* cobalt monoaluminide in Pm-3m, cubic, under a constant hydrostatic pressure of 8 GPa, in tension along [111], other stresses relaxed, stress and strain counted from the hydrostatic state: r²SCAN (remark: run without spin, though a magnetic state lies lower at the highest stress) min. phonon freq. (20% tensile strain, small-supercell q-points, excl. Γ acoustic modes, imaginary if < 0) 2.49 THz
* aluminum monophosphide in F-43m, cubic, in shear on (111) along [-1-12], other stresses relaxed: r²SCAN min. phonon freq. (21% shear strain, small-supercell q-points, excl. Γ acoustic modes, imaginary if < 0) 3.01 THz